First-principles data

Crystal	Space group	Case	Method	Remark	Result	experiment
trigonal PdNiAg₂Sn₄	#164	-	DFT-PBEsol	-	ΔEf -0.2 eV atom⁻¹	-
hexagonal TiMoGe	#189	-	DFT-PBEsol	-	mean atomic volume 15 Å³ per atom	-
chalcopyrite lithium indium ditelluride	-	under biaxial strain of +4.5% in the (001) plane	revPBE+D3(BJ)	-	calculated Eg 1.4 eV	unstrained LiInTe2 (tetragonal, I-42d): band gap 1.5 eV (direct)
2H-SiGe	-	-	PET-MAD-S 1.6 (machine-learned potential)	-	bulk modulus B 80 GPa	-
tetragonal Ba₂SbTaO₆	#123	-	SevenNet-0 (machine-learned potential)	-	second-order elastic constant C44 39.05 GPa	-
TaNb2CuAl7	Cm	-	PET-OMAD-S (machine-learned potential)	-	ΔEf -0.3 eV atom⁻¹	-
trigonal Ta₃NbS₇Se	#156	under biaxial strain of -3% in the (0001) plane	PBE+D3(BJ)	doubtful	electronic density of states near the Fermi level (within about 0.4 eV) 0.631 states/eV per atom	-
B3 zinc monoxide	-	-	GW (G₀W₀@PBE)	-	calculated Eg 1.9 eV	band gap 3.27 eV (zinc blende)
tetragonal Ba₂RuTaO₆	#123	-	DFT-PBEsol	-	ΔEf -2.5 eV atom⁻¹	-
spinel AgIn₅S₈	-	under biaxial strain of -1% in the (001) plane	DFT-PBEsol	-	mean atomic volume 22 Å³ per atom	-
tetragonal Mn₃Co₃GaGe	#99	-	DFT-PBEsol	-	a-axis lattice constant 3.823 Å; c 6.307 Å; D_calc 8.718 g/cm³; mean nearest-neighbour (NN) spacing 2.441 Å	-
trigonal TaSi₂C₃	#156	under biaxial strain of -0.5% in the (0001) plane	DFT (LDA)	-	electronic density of states near the Fermi level (within about 0.2 eV) 0.427 states/eV per atom	-
cubic barium metatitanate	#221	-	DFT-PBE	-	calculated lowest direct band-gap energy E_dir 1.898 eV	band gap 3.41 eV (thermal gap from high-temperature equilibrium conductivity (above 600 C), conductivity minimum vs PO2)
tetragonal KAg₂NbS₄	#121	-	DFT-PBE	-	lowest zone-centre optic mode frequency (negative when imaginary) 29.12 cm-1	-
trigonal NbW₂MoS₈	#156	pressurized to 2 GPa	rev-vdW-DF2	doubtful	electronic density of states near the Fermi level (within about 0.4 eV) 0.184 states/eV per atom	-
rhombohedral Zn₂InAl₃O₈	#166	-	DFT-PBE	-	ΔEf -2.3 eV atom⁻¹	-